Relaxed structures from a DFT study of Hf on Si's site near the interface of orthorhombic Hf0.5Zr0.5O2(100) on amorphous SiO2

They can include metastable forms and reference structures, such as a clean host or a free molecule. Learned potentials proposed many of the starting structures, and made any amorphous part.

A periodic cell (Hf26O174Si36Zr25, charge +1, net moment 1 μB), relaxed in r2SCAN:
261
Lattice="11.3069 0 0 0.0483 11.343 0 0 0 25.8547" pbc="T T T"
O 2.961 5.969 0.03
O 11.216 10.155 0.043
O 9.784 7.73 0.085
O 6.729 1.058 0.207
O 7.377 8.847 0.246
O 9.31 1.913 0.342
O 0.781 6.901 0.335
O 5.054 7.635 0.253
O 2.473 10.909 0.337
O 4.909 4.146 0.393
Zr 2.376 1.818 0.949
Hf 3.607 9.298 1.02
Zr 9.062 4.113 1.05
Hf 1.211 5.016 1.079
Zr 4.635 5.848 1.307
Zr 11.299 8.547 1.275
Zr 6.831 10.678 1.313
Hf 10.455 0.582 1.446
Hf 5.876 2.776 1.359
Hf 8.149 7.386 1.495
O 4.213 1.618 1.783
O 10.926 3.726 1.8
O 8.8 10.742 1.76
O 1.891 8.493 1.866
O 6.54 6.253 1.996
O 5.271 10.079 2.397
O 0.897 1.081 2.461
O 7.632 3.342 2.46
O 1.992 3.373 2.462
O 3.007 5.564 2.512
O 8.863 5.612 2.591
O 9.837 7.946 2.601
O 4.15 7.864 2.655
O 11.028 10.222 2.704
O 6.45 1.022 2.764
O 0.618 6.22 2.919
O 5.214 4.104 2.983
O 7.434 8.732 2.96
O 2.985 10.756 3.039
O 9.755 1.643 3.096
Zr 4.561 0.524 3.639
Zr 0.208 2.851 3.631
Zr 2.404 7.359 3.645
Zr 7.005 5.128 3.722
Zr 9.259 9.718 3.758
Hf 7.917 1.815 4.05
Hf 3.384 4.088 4.007
Hf 5.608 8.606 3.984
Hf 1.24 10.9 4.001
Hf 10.261 6.323 4.059
O 3.482 2.024 4.462
O 10.3 4.26 4.509
O 5.786 6.553 4.512
O 1.217 8.805 4.485
O 8.073 11.119 4.537
O 0.483 1.297 5.035
O 5.042 10.352 5.038
O 7.26 3.557 5.084
O 2.747 5.824 5.072
O 9.54 8.108 5.086
O 1.644 3.576 5.233
O 8.435 5.841 5.236
O 3.898 8.105 5.259
O 10.698 10.396 5.285
O 6.161 1.305 5.353
O 4.657 4.265 5.707
O 0.178 6.54 5.714
O 6.937 8.824 5.669
O 2.463 11.107 5.719
O 9.154 2.033 5.758
Zr 2.287 1.828 6.306
Zr 9.082 4.093 6.335
Zr 4.553 6.363 6.305
Zr 0.054 8.65 6.303
Zr 6.832 10.905 6.316
Hf 10.347 0.653 6.635
Hf 8.092 7.45 6.624
Hf 3.632 9.705 6.634
Hf 5.825 2.897 6.686
Hf 1.341 5.147 6.67
O 6.407 6.245 7.118
O 1.91 8.581 7.126
O 4.116 1.751 7.194
O 10.932 3.997 7.164
O 8.664 10.851 7.179
O 0.811 1.147 7.601
O 7.603 3.449 7.735
O 3.115 5.679 7.685
O 9.877 7.972 7.655
O 5.389 10.251 7.676
O 11.02 10.239 7.838
O 8.757 5.711 7.856
O 4.263 7.998 7.865
O 6.512 1.178 7.998
O 1.972 3.416 7.95
O 0.732 6.287 8.342
O 7.494 8.588 8.327
O 9.75 1.778 8.426
O 5.212 3.979 8.425
O 3.052 10.835 8.381
Zr 6.921 5.242 8.941
Zr 2.491 7.455 8.898
Zr 9.201 9.765 8.912
Zr 4.737 0.662 8.993
Zr 0.16 2.913 8.981
Hf 10.195 6.447 9.2
Hf 1.208 10.854 9.157
Hf 5.683 8.73 9.314
Hf 7.916 1.956 9.378
Hf 3.403 4.061 9.38
O 1.194 8.795 9.647
O 5.681 6.637 9.691
O 10.282 4.385 9.817
O 3.523 1.999 9.997
O 8.278 11.308 9.983
O 0.636 1.245 10.104
O 9.592 8.187 10.244
O 2.714 5.856 10.269
O 5.136 10.487 10.281
O 7.282 3.73 10.428
O 8.395 6.01 10.421
O 10.704 10.416 10.369
O 3.88 8.23 10.547
O 6.176 1.479 10.656
O 1.603 3.578 10.661
O 7.02 8.984 10.941
O 11.302 6.583 11.02
O 4.65 4.331 11.059
O 2.255 10.864 11.131
O 9.159 2.243 11.155
Zr 2.183 1.571 11.542
Zr 9.021 4.32 11.521
Zr 4.441 6.434 11.474
Zr 0.134 8.703 11.459
Hf 9.987 0.444 11.679
Zr 6.734 10.989 11.714
Hf 1.226 5.32 11.883
Hf 8.233 7.598 11.859
Hf 5.885 3.075 12.146
O 6.376 6.428 12.167
O 1.831 8.249 12.289
Hf 3.354 9.536 12.329
O 10.874 4.05 12.48
O 0.285 1.518 12.573
O 8.465 11.143 12.612
O 3.001 5.852 12.871
O 9.892 8.227 12.89
O 10.986 10.372 12.944
O 3.477 1.026 12.995
O 8.77 5.849 13.027
O 5.168 10.415 13.111
O 6.079 1.303 13.177
O 7.432 3.854 13.24
O 4.605 7.797 13.195
Si 0.245 2.906 13.382
O 1.862 3.303 13.351
O 7.281 8.347 13.536
O 4.518 3.487 13.59
Si 6.098 7.295 13.585
Si 4.792 0.523 13.822
O 0.786 5.907 13.8
Si 10.34 9.33 14.023
Si 7.79 5.192 14.173
O 2.691 9.91 14.174
Si 3.162 3.562 14.43
Si 2.262 6.181 14.364
O 6.473 6.079 14.63
O 10.784 2.645 14.726
O 0.3 8.758 14.83
O 9.191 9.648 15.11
O 2.878 4.942 15.216
O 2.521 7.508 15.229
Si 1.862 8.999 15.208
O 4.763 0.644 15.449
O 2.955 2.406 15.533
O 8.646 4.974 15.52
O 0.26 0.274 15.836
Si 10.989 1.759 16.063
Si 4.171 1.831 16.419
O 9.473 7.37 16.412
O 5.243 3.057 16.599
Si 9.202 8.966 16.593
O 9.505 1.601 16.652
Si 9.426 5.782 16.707
O 1.762 9.676 16.7
O 10.872 5.087 16.924
O 0.633 2.677 16.983
Si 0.474 10.581 17.107
O 7.787 9.186 17.391
O 10.43 9.695 17.376
O 7.631 3.039 17.652
O 3.679 1.426 17.921
Si 6.127 3.522 17.875
Si 0.018 3.856 17.892
Si 8.928 2.195 18.031
O 8.728 5.541 18.131
O 6.158 5.121 18.185
O 0.542 0.261 18.392
O 10.068 3.161 18.686
O 8.511 0.937 18.926
O 1.176 4.357 18.88
Si 7.174 8.906 18.882
Si 7.414 5.786 19.008
O 5.555 2.726 19.16
O 5.583 9.085 19.205
O 7.408 7.365 19.252
Si 4.23 1.838 19.41
O 1.568 6.941 19.425
O 1.079 9.521 19.501
O 7.934 9.889 19.91
Si 0.477 10.962 19.883
Si 1.421 5.441 20.028
Si 8.74 11.258 20.146
O 4.633 0.49 20.181
Si 1.755 8.306 20.279
O 7.519 5.055 20.442
O 10.271 10.868 20.395
O 3.29 2.657 20.473
O 3.304 8.652 20.495
Si 4.892 8.783 20.655
O 2.784 5.167 20.844
O 1.221 0.374 21.062
O 0.205 5.399 21.103
O 8.152 0.687 21.436
O 5.155 4.259 21.356
O 5.453 7.431 21.357
Si 3.599 3.93 21.466
Si 6.685 4.548 21.726
O 0.913 8.223 21.663
O 5.238 9.938 21.747
Si 4.751 0.141 21.761
O 7.408 3.19 22.211
O 3.359 0.343 22.517
O 5.817 1.097 22.514
Si 7.348 1.601 22.454
Hf 0.179 6.675 22.549
Si 1.773 0.584 22.562
O 6.628 5.691 22.883
Si 5.624 6.968 22.899
O 3.244 3.772 23.05
O 1.413 2.057 23.149
O 9.769 6.593 23.54
O 4.197 6.671 23.589
O 1.649 6.403 23.72
O 1.224 10.863 23.655
O 6.318 8.157 23.78
O 8.124 1.367 23.861
Si 2.441 2.88 24.141
Si 2.916 6.958 24.568
O 3.304 1.825 24.998
Si 9.632 6.338 25.098
O 2.83 8.479 25.121
Si 1.135 11.027 25.248
Si 7.931 1.891 25.34
Si 5.983 8.651 25.259
O 1.735 3.601 25.488
O 5.298 10.079 25.63
O 7.429 3.388 25.68
O 10.593 5.143 25.693
O 0.561 1.147 25.771
O 8.242 5.847 25.816

A periodic cell (Hf26O174Si36Zr25, charge +1, net moment 1 μB), relaxed in r2SCAN:
261
Lattice="11.3069 0 0 0.0483 11.343 0 0 0 25.8547" pbc="T T T"
O 8.516 5.895 0.048
O 11.155 10.214 0.045
O 2.774 5.977 0.053
O 9.592 7.991 0.072
O 6.702 1.073 0.17
O 0.273 6.776 0.185
O 4.63 7.793 0.225
O 9.269 1.901 0.335
O 7.096 8.797 0.315
O 2.417 10.828 0.307
O 4.816 4.176 0.44
Hf 0.983 4.961 0.897
Zr 2.384 1.852 0.969
Zr 9.036 4.124 1.005
Zr 11.274 8.546 1.212
Zr 4.556 5.941 1.256
Zr 6.828 10.723 1.294
Hf 10.445 0.595 1.442
Hf 5.85 2.811 1.371
Hf 3.609 9.541 1.372
Hf 8.152 7.417 1.458
O 1.921 8.429 1.728
O 8.779 10.727 1.728
O 4.22 1.58 1.799
O 10.872 3.714 1.844
O 6.477 6.253 1.884
O 1.989 3.43 2.435
O 0.925 1.086 2.466
O 7.642 3.334 2.454
O 5.336 10.132 2.496
O 3.177 5.61 2.63
O 8.81 5.634 2.627
O 9.876 7.934 2.591
O 11.026 10.231 2.688
O 6.476 1.051 2.75
O 4.144 7.963 2.755
O 0.648 6.2 2.857
O 7.466 8.696 3.018
O 3.006 10.732 3.024
O 9.772 1.619 3.11
O 5.259 3.989 3.051
Zr 0.241 2.869 3.633
Zr 2.385 7.33 3.632
Zr 4.648 0.581 3.701
Zr 7 5.125 3.689
Zr 9.26 9.709 3.748
Hf 7.945 1.838 4.038
Hf 3.403 4.1 4.017
Hf 10.269 6.322 4.03
Hf 5.652 8.603 4.047
Hf 1.22 10.913 4.01
O 3.459 2.009 4.456
O 10.32 4.261 4.511
O 5.811 6.551 4.512
O 1.232 8.813 4.456
O 8.072 11.122 4.532
O 0.486 1.306 5.041
O 7.28 3.578 5.085
O 2.74 5.837 5.105
O 9.555 8.112 5.079
O 5.044 10.369 5.073
O 1.661 3.576 5.237
O 8.46 5.845 5.245
O 6.146 1.322 5.322
O 3.938 8.1 5.318
O 10.72 10.402 5.274
O 4.657 4.268 5.722
O 0.194 6.545 5.689
O 6.953 8.838 5.718
O 2.461 11.096 5.712
O 9.152 2.033 5.766
Zr 2.297 1.825 6.311
Zr 9.094 4.105 6.328
Zr 4.562 6.362 6.324
Zr 0.07 8.646 6.29
Zr 6.847 10.923 6.325
Hf 10.354 0.655 6.635
Hf 8.117 7.441 6.626
Hf 3.643 9.704 6.646
Hf 5.841 2.913 6.687
Hf 1.351 5.153 6.672
O 6.423 6.246 7.126
O 1.917 8.578 7.127
O 4.134 1.749 7.187
O 10.945 3.997 7.167
O 8.679 10.845 7.178
O 0.821 1.144 7.6
O 7.619 3.454 7.739
O 3.129 5.675 7.703
O 9.899 7.968 7.653
O 5.411 10.249 7.69
O 11.032 10.236 7.832
O 8.774 5.711 7.866
O 4.269 8.003 7.896
O 6.533 1.18 7.975
O 1.988 3.411 7.951
O 0.743 6.286 8.341
O 9.766 1.773 8.427
O 5.227 3.975 8.427
O 7.518 8.571 8.351
O 3.064 10.844 8.384
Zr 6.938 5.245 8.947
Zr 2.503 7.452 8.908
Zr 9.218 9.755 8.911
Zr 4.756 0.661 8.989
Zr 0.177 2.91 8.978
Hf 10.21 6.445 9.206
Hf 1.217 10.849 9.152
Hf 5.7 8.727 9.321
Hf 7.934 1.955 9.371
Hf 3.416 4.061 9.381
O 1.205 8.791 9.648
O 5.691 6.632 9.697
O 10.303 4.38 9.828
O 3.54 1.994 10.001
O 8.287 11.301 9.977
O 0.654 1.24 10.101
O 2.724 5.853 10.277
O 9.611 8.181 10.251
O 5.149 10.487 10.284
O 7.3 3.726 10.427
O 8.412 6.006 10.428
O 10.718 10.41 10.367
O 6.191 1.477 10.634
O 3.896 8.23 10.563
O 1.616 3.57 10.66
O 11.322 6.575 11.027
O 7.03 8.976 10.959
O 4.667 4.329 11.056
O 2.258 10.851 11.13
O 9.17 2.231 11.153
Zr 2.198 1.557 11.539
Zr 9.037 4.31 11.523
Zr 4.455 6.433 11.479
Zr 0.157 8.698 11.462
Hf 10 0.433 11.677
Zr 6.754 10.983 11.705
Hf 1.236 5.3 11.884
Hf 8.251 7.592 11.869
Hf 5.899 3.065 12.126
O 6.392 6.424 12.169
O 1.852 8.246 12.296
Hf 3.373 9.538 12.335
O 10.88 4.025 12.506
O 0.295 1.499 12.57
O 8.484 11.125 12.61
O 3.017 5.823 12.868
O 9.918 8.214 12.897
O 11.012 10.361 12.946
O 3.491 0.976 12.989
O 8.781 5.836 13.028
O 5.202 10.394 13.113
O 6.096 1.288 13.151
O 7.441 3.84 13.23
O 4.619 7.783 13.203
O 1.879 3.269 13.342
Si 0.262 2.877 13.394
O 4.526 3.445 13.575
Si 6.112 7.283 13.591
O 7.305 8.325 13.556
Si 4.82 0.505 13.813
O 0.805 5.877 13.806
Si 10.377 9.315 14.026
Si 7.793 5.177 14.164
O 2.729 9.881 14.196
Si 3.176 3.521 14.422
Si 2.285 6.138 14.361
O 6.475 6.056 14.629
O 10.849 2.588 14.759
O 0.338 8.739 14.829
O 9.239 9.649 15.12
O 2.895 4.897 15.213
O 2.558 7.459 15.225
Si 1.905 8.947 15.21
O 4.811 0.643 15.437
O 2.962 2.362 15.524
O 8.648 4.953 15.509
O 0.326 0.216 15.893
Si 11.034 1.695 16.094
Si 4.201 1.823 16.404
O 9.516 7.345 16.364
O 5.233 3.086 16.566
Si 9.248 8.935 16.587
O 9.541 1.532 16.664
Si 9.444 5.762 16.68
O 1.813 9.57 16.726
O 10.873 5.029 16.882
O 0.654 2.608 17.043
Si 0.54 10.489 17.131
O 7.838 9.152 17.389
O 10.478 9.635 17.394
O 7.649 3.083 17.525
Si 6.149 3.559 17.817
O 3.745 1.408 17.912
Si 11.322 3.826 17.884
Si 8.899 2.203 17.98
O 6.19 5.156 18.136
O 8.757 5.579 18.119
O 0.713 0.058 18.462
O 10.043 3.148 18.664
O 1.179 4.375 18.838
O 8.359 0.992 18.876
Si 7.227 8.92 18.885
Si 7.435 5.809 18.987
O 5.607 2.764 19.119
O 5.64 9.138 19.178
O 7.413 7.379 19.292
Si 4.293 1.861 19.387
O 1.73 6.95 19.452
O 0.718 9.329 19.899
O 8.006 9.909 19.895
Si 1.351 5.465 19.991
Si 0.425 10.907 19.968
Si 8.613 0.016 20.122
O 4.711 0.548 20.206
O 3.29 8.953 20.286
O 3.326 2.678 20.42
O 7.516 5.057 20.411
Si 1.832 8.281 20.384
O 10.218 11.162 20.393
Si 4.869 8.891 20.592
O 11.299 5.545 20.88
O 2.541 5.061 21.01
O 1.24 0.343 21.075
O 5.075 4.442 21.235
O 5.226 7.49 21.342
O 7.988 0.763 21.386
Si 3.577 3.919 21.46
Si 6.611 4.633 21.674
O 5.29 9.981 21.722
Si 4.761 0.171 21.783
O 1.415 7.943 21.917
O 7.256 3.263 22.218
O 3.351 0.284 22.519
Si 7.265 1.676 22.463
Hf 0.265 6.497 22.547
Si 1.775 0.57 22.567
O 5.753 1.137 22.613
O 6.573 5.807 22.808
Si 5.473 6.998 22.864
O 1.453 2.061 23.129
O 3.43 3.619 23.056
O 4.09 6.476 23.539
O 1.584 5.648 23.667
O 10.023 6.704 23.694
O 1.183 10.88 23.66
O 8.116 1.458 23.826
O 6.005 8.209 23.821
Si 2.515 2.817 24.134
Si 2.722 6.54 24.39
O 2.206 8.112 24.598
O 3.317 1.735 25.016
Si 7.901 1.925 25.323
Si 10.022 6.443 25.286
Si 5.706 8.722 25.308
Si 1.087 11.055 25.251
O 1.811 3.542 25.482
O 10.562 4.79 25.533
O 7.377 3.417 25.68
O 5.131 10.186 25.728
O 0.565 1.183 25.79

A periodic cell (Hf26O174Si36Zr25, charge +1, net moment 1 μB), relaxed in r2SCAN:
261
Lattice="11.3069 0 0 0.0483 11.343 0 0 0 25.8547" pbc="T T T"
O 0.572 1.152 0.025
O 8.625 5.886 0.082
O 4.948 7.634 0.072
O 11.222 10.156 0.073
O 6.628 1.089 0.159
O 4.895 4.205 0.331
O 2.759 6.1 0.287
O 11.281 6.409 0.267
O 7.219 8.854 0.262
O 2.48 10.843 0.263
O 9.208 1.814 0.35
Hf 3.504 9.067 0.74
Zr 9.064 4.077 1.024
Hf 1.39 5.101 1.242
Zr 4.522 5.886 1.205
Zr 11.259 8.472 1.238
Zr 2.427 1.397 1.325
Hf 5.871 2.862 1.321
Zr 6.725 10.72 1.281
Hf 10.363 0.531 1.419
Hf 8.087 7.426 1.477
O 10.912 3.856 1.736
O 1.842 8.515 1.804
O 8.707 10.709 1.762
O 4.325 1.672 1.867
O 6.5 6.269 1.884
O 1.984 3.305 2.45
O 7.622 3.367 2.424
O 5.211 10.139 2.434
O 0.715 1.08 2.524
O 9.809 7.914 2.547
O 3.025 5.531 2.639
O 8.788 5.638 2.647
O 4.124 7.879 2.574
O 10.982 10.166 2.681
O 6.514 1.022 2.755
O 0.642 6.332 2.875
O 5.22 4.1 2.981
O 7.408 8.711 2.984
O 2.88 11.193 2.954
O 9.706 1.699 3.058
Zr 0.165 2.877 3.6
Zr 2.424 7.389 3.65
Zr 4.662 0.593 3.686
Zr 6.972 5.155 3.674
Zr 9.207 9.72 3.733
Hf 7.915 1.851 4.037
Hf 10.222 6.341 4.033
Hf 5.572 8.634 3.953
Hf 1.175 10.93 4.024
Hf 3.414 4.086 4.064
O 3.531 2.063 4.532
O 10.302 4.288 4.489
O 5.764 6.586 4.48
O 1.257 8.856 4.47
O 8.085 11.143 4.552
O 0.458 1.335 5.048
O 9.536 8.118 5.049
O 5.01 10.37 5.046
O 7.253 3.587 5.064
O 2.739 5.86 5.107
O 1.635 3.594 5.223
O 8.437 5.859 5.247
O 3.884 8.136 5.225
O 6.147 1.316 5.34
O 10.685 10.411 5.277
O 4.671 4.307 5.723
O 0.172 6.561 5.683
O 6.923 8.847 5.658
O 2.434 11.119 5.705
O 9.151 2.058 5.754
Zr 2.281 1.848 6.307
Zr 9.073 4.117 6.326
Zr 4.551 6.4 6.301
Zr 0.049 8.659 6.288
Zr 6.836 10.909 6.318
Hf 10.335 0.673 6.638
Hf 8.081 7.464 6.609
Hf 3.615 9.73 6.634
Hf 5.827 2.913 6.688
Hf 1.336 5.173 6.662
O 6.408 6.261 7.108
O 1.905 8.584 7.108
O 4.111 1.772 7.208
O 10.923 4.021 7.161
O 8.661 10.868 7.178
O 0.807 1.159 7.617
O 9.873 7.983 7.633
O 7.604 3.464 7.725
O 3.124 5.69 7.688
O 5.383 10.27 7.68
O 4.263 8.018 7.842
O 11.016 10.25 7.833
O 1.969 3.432 7.937
O 8.755 5.725 7.861
O 6.51 1.196 7.981
O 0.732 6.306 8.331
O 7.493 8.604 8.314
O 9.748 1.792 8.42
O 5.221 3.986 8.423
O 3.04 10.849 8.371
Zr 6.931 5.253 8.94
Zr 2.494 7.464 8.89
Zr 9.2 9.772 8.909
Zr 4.738 0.675 8.993
Zr 0.165 2.924 8.974
Hf 10.197 6.456 9.196
Hf 1.196 10.874 9.159
Hf 5.686 8.745 9.307
Hf 7.92 1.961 9.37
Hf 3.408 4.072 9.366
O 1.196 8.81 9.63
O 5.687 6.651 9.673
O 10.303 4.394 9.833
O 3.509 2.006 9.989
O 8.253 11.309 9.951
O 0.598 1.257 10.137
O 9.606 8.191 10.234
O 2.716 5.86 10.258
O 5.12 10.492 10.292
O 7.3 3.738 10.423
O 8.409 6.015 10.42
O 10.699 10.421 10.372
O 3.885 8.235 10.518
O 6.173 1.49 10.633
O 1.593 3.582 10.64
O 7.03 8.988 10.927
O 4.662 4.335 11.044
O 11.314 6.584 11.021
O 2.246 10.882 11.116
O 9.163 2.238 11.153
Zr 2.179 1.59 11.542
Zr 9.043 4.317 11.526
Zr 4.455 6.441 11.454
Zr 0.161 8.707 11.454
Hf 10.035 0.461 11.695
Zr 6.763 10.997 11.696
Hf 1.229 5.304 11.876
Hf 8.257 7.608 11.855
Hf 5.909 3.083 12.127
O 6.394 6.434 12.148
O 1.868 8.268 12.261
Hf 3.392 9.564 12.284
O 0.286 1.524 12.645
O 10.867 4.023 12.561
O 8.498 11.134 12.588
O 3.021 5.833 12.838
O 9.923 8.235 12.892
O 11.032 10.373 12.948
O 3.51 1.02 12.955
O 8.786 5.862 13.011
O 5.205 10.42 13.098
O 6.114 1.306 13.15
O 7.456 3.863 13.229
O 4.627 7.806 13.157
O 1.918 3.311 13.283
Si 0.303 2.91 13.461
O 7.302 8.352 13.527
O 4.557 3.471 13.581
Si 6.115 7.302 13.565
Si 4.824 0.531 13.797
O 0.818 5.901 13.793
Si 10.408 9.319 14.029
O 2.748 9.914 14.138
Si 7.808 5.206 14.16
Si 2.304 6.155 14.333
Si 3.19 3.547 14.399
O 6.485 6.085 14.612
O 0.386 8.743 14.803
O 11.123 2.685 14.931
O 2.909 4.92 15.191
O 2.62 7.48 15.163
Si 1.956 8.961 15.159
O 9.305 9.653 15.154
O 4.786 0.678 15.419
O 2.922 2.386 15.488
O 8.679 4.997 15.493
O 0.491 0.304 16.078
Si 11.189 1.78 16.274
Si 4.159 1.853 16.383
O 9.6 7.351 16.404
O 5.177 3.124 16.552
Si 9.354 8.945 16.629
O 9.643 1.599 16.699
Si 9.466 5.766 16.7
O 1.919 9.542 16.68
O 10.86 4.987 16.949
Si 0.697 10.461 17.2
O 0.694 2.66 17.359
O 7.61 3.067 17.439
O 7.951 9.181 17.429
O 10.609 9.631 17.414
Si 6.124 3.554 17.799
O 3.679 1.443 17.878
Si 8.855 2.211 17.967
Si 11.236 3.89 18.1
O 8.728 5.574 18.109
O 6.175 5.14 18.167
O 1.061 11.171 18.604
O 8.262 0.973 18.802
O 9.912 3.17 18.761
Si 7.253 8.928 18.885
Si 7.425 5.805 19.004
O 5.592 2.72 19.082
O 5.652 9.153 19.079
O 0.894 4.582 19.158
O 7.426 7.381 19.277
Si 4.245 1.865 19.356
O 3.27 8.525 19.942
O 7.96 9.931 19.94
Si 8.627 0.026 20.05
O 4.608 0.512 20.135
Si 0.502 10.916 20.096
O 10.244 11.161 20.141
O 3.314 2.679 20.423
O 7.54 5.039 20.42
O 1.1 6.924 20.392
Si 4.799 8.776 20.418
O 0.816 9.412 20.514
Si 1.186 5.321 20.555
Si 1.901 8.269 20.794
O 2.712 5.105 21.03
O 1.123 0.598 21.143
O 5.397 7.469 21.19
O 5.148 4.308 21.262
O 8.171 0.817 21.36
Si 3.631 3.883 21.495
O 4.955 9.884 21.611
Si 4.671 0.127 21.705
Si 6.662 4.585 21.695
O 0.196 4.68 21.658
O 7.299 3.214 22.258
O 2.368 8.403 22.329
Si 7.305 1.611 22.423
O 3.332 0.448 22.536
O 5.82 0.979 22.462
Si 1.744 0.687 22.609
Si 5.574 7.059 22.746
O 6.572 5.777 22.803
O 3.418 3.597 23.091
O 1.407 2.132 23.266
O 4.13 6.788 23.417
Hf 0.198 5.004 23.57
O 1.532 6.374 23.614
Si 2.667 7.493 23.639
O 10.043 6.357 23.7
O 6.272 8.238 23.663
O 1.171 10.945 23.663
O 8.071 1.354 23.831
Si 2.431 2.978 24.244
O 10.1 4.067 24.916
O 2.62 8.5 24.916
O 1.425 4.042 25.011
Si 9.887 6.673 25.239
Si 5.918 8.682 25.155
Si 7.864 1.897 25.303
Si 1.093 11.059 25.254
O 3.112 2.122 25.4
O 5.185 10.082 25.557
O 7.393 3.404 25.651
O 9.583 8.148 25.809
